First-principles data

r²SCAN gives PbK$_{2}$RbF$_{8}$ (P2/m) a m$_{e}$* (DOS) of 26 m₀, a conduction band effective density of states N$_{c}$ at room temperature of 3.4e+21 cm⁻³, a splitting between the lowest CB and the next like-spin CB of 2.06 eV, a valence band DOS mass of 22 m₀, a valence-band effective DOS at room temperature of 2.5e+21 cm⁻³ and a valence-band separation E$_{v1}$ − E$_{v2}$ within the VBM spin channel of 0.04 eV.

r²SCAN predicts that Np$_{3}$NiRb$_{2}$O$_{12}$ (R$\bar{3}$m) has a m$_{e}$* (DOS) of 22 m₀, a conduction band effective density of states N$_{c}$ at room temperature of 2.5e+21 cm⁻³, a splitting between the lowest CB and the next like-spin CB of 0.00 eV, an energy of the opposite-spin conduction band minimum above the CBM of 0.03 eV, a valence band DOS mass of 22 m₀ and a valence-band effective DOS at room temperature of 2.6e+21 cm⁻³.

r²SCAN gives BaNb2V2O11 (R-3m) a m$_{e}$* (DOS) of 1.9 m₀, a conduction band effective density of states N$_{c}$ at room temperature of 6.5e+19 cm⁻³, an energy separation between the two lowest conduction bands of 0.00 eV, a hole mass of 2.3 m₀, a valence band DOS mass of 3.4 m₀ and a valence-band effective DOS at room temperature of 1.6e+20 cm⁻³.

r²SCAN predicts that Bi3OsO7 (P21) has a m$_{e}$* (DOS) of 1.3 m₀, a conduction band effective density of states N$_{c}$ at room temperature of 3.9e+19 cm⁻³, a splitting between the lowest CB and the next like-spin CB of 0.00 eV, a hole mass of 0.69 m₀, a valence band DOS mass of 1.8 m₀ and a valence-band effective DOS at room temperature of 6.2e+19 cm⁻³.

r2SCAN+U predicts that Mn$_{2}$BiLaO$_{6}$ (Pmc2$_{1}$) has a m$_{e}$* (DOS) of 1.2 m₀, a conduction band effective density of states N$_{c}$ at room temperature of 3.2e+19 cm⁻³, a splitting between the lowest CB and the next like-spin CB of 1.21 eV, an energy of the opposite-spin conduction band minimum above the CBM of 2.24 eV, a hole mass of 2.1 m₀ and a valence band DOS mass of 3.2 m₀.

r2SCAN+U predicts that CeLiP$_{4}$O$_{12}$ (C2/c) has a m$_{e}$* (DOS) of 28 m₀, a conduction band effective density of states N$_{c}$ at room temperature of 3.7e+21 cm⁻³, a splitting between the lowest CB and the next like-spin CB of 0.00 eV, an energy of the opposite-spin conduction band minimum above the CBM of 0.90 eV, a valence band DOS mass of 23 m₀ and a valence-band effective DOS at room temperature of 2.9e+21 cm⁻³.

r2SCAN+U predicts that Li4MnSnW2O12 (P1) has a m$_{e}$* (DOS) of 1.3 m₀, a conduction band effective density of states N$_{c}$ at room temperature of 3.8e+19 cm⁻³, a splitting between the lowest CB and the next like-spin CB of 0.34 eV, an energy of the opposite-spin conduction band minimum above the CBM of 0.87 eV, a hole mass of 6.0 m₀ and a valence band DOS mass of 5.2 m₀.

r²SCAN predicts that SrBaGeO$_{4}$ (P2$_{1}$/m) has a m$_{e}$* (DOS) of 0.45 m₀, a conduction band effective density of states N$_{c}$ at room temperature of 7.5e+18 cm⁻³, an energy separation between the two lowest conduction bands of 1.47 eV, a hole mass of 3.4 m₀, a valence band DOS mass of 6.1 m₀ and a valence-band effective DOS at room temperature of 3.8e+20 cm⁻³.

r²SCAN predicts that BiAgP$_{2}$O$_{7}$ (P2$_{1}$/c) has a m$_{e}$* (DOS) of 0.84 m₀, a conduction band effective density of states N$_{c}$ at room temperature of 1.9e+19 cm⁻³, an energy separation between the two lowest conduction bands of 0.19 eV, a hole mass of 15 m₀, a valence band DOS mass of 7.8 m₀ and a valence-band effective DOS at room temperature of 5.5e+20 cm⁻³.

r2SCAN+rVV10 gives Cs2K2OCl2 (I4/mmm) a m$_{e}$* (DOS) of 0.45 m₀, a conduction band effective density of states N$_{c}$ at room temperature of 7.7e+18 cm⁻³, an energy separation between the two lowest conduction bands of 0.56 eV, a hole mass of 1.9 m₀, a valence band DOS mass of 6.0 m₀ and a valence-band effective DOS at room temperature of 3.7e+20 cm⁻³.

r²SCAN predicts that PtSe (P4$_{2}$/m) has a m$_{e}$* (DOS) of 0.51 m₀, a conduction band effective density of states N$_{c}$ at room temperature of 9.1e+18 cm⁻³, an energy separation between the two lowest conduction bands of 1.72 eV, a hole mass of 0.92 m₀, a valence band DOS mass of 1.8 m₀ and a valence-band effective DOS at room temperature of 5.9e+19 cm⁻³.

r²SCAN predicts that AmRa$_{2}$SbO$_{6}$ (R$\bar{3}$m) has a m$_{e}$* (DOS) of 1.9 m₀, a conduction band effective density of states N$_{c}$ at room temperature of 6.3e+19 cm⁻³, a splitting between the lowest CB and the next like-spin CB of 2.76 eV, an energy of the opposite-spin conduction band minimum above the CBM of 1.72 eV, a hole mass of 2.8 m₀ and a valence band DOS mass of 4.3 m₀.